Simulation summary

Task: estimate the r2SCAN molecular dynamics result for the recoil ejection of SiF3 from the surface of initially clean asymmetric-dimer Si(100)-p(2×2) with F added to a coverage of 13.5 × 10¹⁴ atoms/cm² (whole SiF3 group kicked along the outward surface normal, 1 Si–Si bond to the surface, group's Si atom 1.24 Å below the topmost atom, 1.18 nm² cell, 0 K) (remark: this method missed its lab check on differences between elements' cohesive energies; may be off, as the trajectory didn't conserve energy well; the threshold for a recoil of one of its atoms alone could be quite different).
Answer: threshold energy for recoil ejection 4.70 eV and threshold recoil energy / frozen-atom removal energy 1.53